α-quartz SiO₂ in P3₂21, #154, Cd_Si center, in its lowest form at each charge; HSE06 (remark: a doubtful state; depends on the cell's size; not checked against measurements); formation energy relative to the unstrained crystal at -1.5% hydrostatic volume strain, defect charge 0 -20 meV; formation energy relative to the unstrained crystal at +1.5% hydrostatic volume strain, defect charge 0 39 meV; ΔE_form (-2% biaxial strain, (001) plane, q = 0) -135 meV; change in defect formation energy at -1% strain under uniaxial stress along [100] for charge state 0, most favorable orientation -185 meV; change in defect formation energy at +1% strain under uniaxial stress along [100] for charge state 0, most favorable orientation -86 meV
HfO₂ in Pca2₁, #29, Oᵢ–Ti_Hf complex, in its lowest form at each charge; HSE06 (remark: not checked against measurements); ΔE^f (q = -2, EF = Ev, hydrostatic, ΔV/V0 = -1.5%) 106 meV; ΔE^f (q = -2, EF = Ev, hydrostatic, ΔV/V0 = +1.5%) -117 meV; change in defect formation energy at -2% biaxial strain in the (001) plane for charge state -2, with the Fermi level at the VBM -203 meV; ΔEf (q = -2, EF = E_VBM) at -1% strain under uniaxial stress along [100] -52 meV; ΔEf (q = -2, EF = E_VBM) at +1% strain under uniaxial stress along [100] 27 meV
wurtzite AlN in P63mc, O on N's site next to a vacancy of Al, in its lowest form at each charge; HSE06 (remark: not checked against measurements); ΔE^f (q = -2, EF = Ev, hydrostatic, ΔV/V0 = -1.5%) 64 meV; ΔE^f (q = -2, EF = Ev, hydrostatic, ΔV/V0 = +1.5%) -78 meV; change in defect formation energy at -2% biaxial strain in the (001) plane for charge state -2, with the Fermi level at the VBM 543 meV; change in defect formation energy at +2% biaxial strain in the (001) plane for charge state -2, with the Fermi level at the VBM -714 meV; formation energy at -1% strain under [100] uniaxial stress relative to the unstrained crystal, charge state -2, energetically most favourable orientation, Fermi level at the valence band maximum 103 meV; formation energy at +1% strain under [100] uniaxial stress relative to the unstrained crystal, charge state -2, energetically most favourable orientation, Fermi level at the valence band maximum -131 meV
α-MoSi₂, Ga_Si center; PBEsol (remark: not checked against measurements); ΔEf at a hydrostatic volume change ΔV/V0 = -1.5% 44 meV; ΔEf at a hydrostatic volume change ΔV/V0 = +1.5% -43 meV; strain-induced change in formation energy, (001) biaxial strain of -2% -4 meV; strain-induced change in formation energy, (001) biaxial strain of +2% 13 meV; ΔEf at -1% strain under uniaxial stress along [100] -5 meV; ΔEf at +1% strain under uniaxial stress along [100] -1 meV
InGaZnO₄ in P2/m, #10, V_Ga center, with its cations ordered, in its lowest form at each charge; HSE06 (remark: a doubtful state; the supercell may bias an open shell's anisotropy; not checked against measurements); formation energy relative to the unstrained crystal at -1.5% hydrostatic volume strain, defect charge 0 83 meV; formation energy relative to the unstrained crystal at +1.5% hydrostatic volume strain, defect charge 0 -120 meV; ΔE_form (-2% biaxial strain, (001) plane, q = 0) 249 meV; ΔE_form (+2% biaxial strain, (001) plane, q = 0) -385 meV; ΔEf (q = 0) at -1% strain under uniaxial stress along [100] 48 meV; ΔEf (q = 0) at +1% strain under uniaxial stress along [100] -59 meV
beta-Si₃N₄, Mg_Si center, in its lowest form at each charge; HSE06 (remark: the supercell may bias an open shell's anisotropy; not checked against measurements); formation energy relative to the unstrained crystal at -1.5% hydrostatic volume strain, defect charge 0 248 meV; formation energy relative to the unstrained crystal at +1.5% hydrostatic volume strain, defect charge 0 -250 meV; ΔE_form (-2% biaxial strain, (001) plane, q = 0) 497 meV; ΔE_form (+2% biaxial strain, (001) plane, q = 0) -576 meV; change in defect formation energy at -1% strain under uniaxial stress along [100] for charge state 0, most favorable orientation 3 meV; change in defect formation energy at +1% strain under uniaxial stress along [100] for charge state 0, most favorable orientation -164 meV
4H-SiC in P6₃mc, #186, Bᵢ center, in its lowest form at each charge; HSE06 (remark: not checked against measurements); ΔE^f (q = +2, EF = Ev, hydrostatic, ΔV/V0 = -1.5%) 58 meV; ΔE^f (q = +2, EF = Ev, hydrostatic, ΔV/V0 = +1.5%) -57 meV; change in defect formation energy at -2% biaxial strain in the (001) plane for charge state +2, with the Fermi level at the VBM 123 meV; change in defect formation energy at +2% biaxial strain in the (001) plane for charge state +2, with the Fermi level at the VBM 194 meV; ΔEf (q = +2, EF = E_VBM) at -1% strain under uniaxial stress along [100] 129 meV; ΔEf (q = +2, EF = E_VBM) at +1% strain under uniaxial stress along [100] 76 meV
diamond-cubic Ge in Fd3̄m, #227, Si_Ge center, in its lowest form at each charge; HSE06; formation energy relative to the unstrained crystal at -1.5% hydrostatic volume strain, defect charge 0 -24 meV; formation energy relative to the unstrained crystal at +1.5% hydrostatic volume strain, defect charge 0 23 meV; ΔE_form (-2% biaxial strain, (001) plane, q = 0) -41 meV; ΔE_form (+2% biaxial strain, (001) plane, q = 0) 40 meV; ΔEf (q = 0) at -1% strain under uniaxial stress along [110] -10 meV; ΔEf (q = 0) at +1% strain under uniaxial stress along [110] 10 meV
fluorite-type CoSi₂ in Fm3̄m, #225, Cu_Co center; PBEsol (remark: not checked against measurements); ΔEf at a hydrostatic volume change ΔV/V0 = -1.5% 59 meV; ΔEf at a hydrostatic volume change ΔV/V0 = +1.5% -59 meV; strain-induced change in formation energy, (001) biaxial strain of -2% 73 meV; strain-induced change in formation energy, (001) biaxial strain of +2% -60 meV; ΔEf at -1% strain under uniaxial stress along [100] 10 meV; ΔEf at +1% strain under uniaxial stress along [100] -8 meV
diamond cubic Si in Fd3̄m, #227, Ta_Si center, in its lowest form at each charge; HSE06; ΔE^f (q = -1, EF = Ev, hydrostatic, ΔV/V0 = -1.5%) 90 meV; ΔE^f (q = -1, EF = Ev, hydrostatic, ΔV/V0 = +1.5%) -89 meV; ΔEf at -2% biaxial strain in the (001) plane, lowest-energy defect orientation, q = -1, EF = E_VBM 26 meV; ΔEf at +2% biaxial strain in the (001) plane, lowest-energy defect orientation, q = -1, EF = E_VBM -339 meV; formation energy at -1% strain under [110] uniaxial stress relative to the unstrained crystal, charge state -1, energetically most favourable orientation, Fermi level at the valence band maximum -43 meV; formation energy at +1% strain under [110] uniaxial stress relative to the unstrained crystal, charge state -1, energetically most favourable orientation, Fermi level at the valence band maximum -78 meV
wurtzite GaN in P6₃mc, #186, O_N–Li_Ga complex, in its lowest form at each charge; HSE06 (remark: not checked against measurements); formation energy relative to the unstrained crystal at -1.5% hydrostatic volume strain, defect charge 0 28 meV; formation energy relative to the unstrained crystal at +1.5% hydrostatic volume strain, defect charge 0 -38 meV; ΔE_form (-2% biaxial strain, (001) plane, q = 0) 111 meV; ΔE_form (+2% biaxial strain, (001) plane, q = 0) -170 meV; change in defect formation energy at -1% strain under uniaxial stress along [100] for charge state 0, most favorable orientation 19 meV; change in defect formation energy at +1% strain under uniaxial stress along [100] for charge state 0, most favorable orientation -28 meV
hexagonal La₂O₃ in P3̄m1, #164, vanadium atom occupying a La lattice site, in its lowest form at each charge; HSE06 (remark: not checked against measurements); ΔE^f (q = +2, EF = Ev, hydrostatic, ΔV/V0 = -1.5%) 63 meV; ΔE^f (q = +2, EF = Ev, hydrostatic, ΔV/V0 = +1.5%) -83 meV; change in defect formation energy at -2% biaxial strain in the (001) plane for charge state +2, with the Fermi level at the VBM -321 meV; change in defect formation energy at +2% biaxial strain in the (001) plane for charge state +2, with the Fermi level at the VBM 338 meV; formation energy at -1% strain under [100] uniaxial stress relative to the unstrained crystal, charge state +2, energetically most favourable orientation, Fermi level at the valence band maximum 37 meV; formation energy at +1% strain under [100] uniaxial stress relative to the unstrained crystal, charge state +2, energetically most favourable orientation, Fermi level at the valence band maximum 51 meV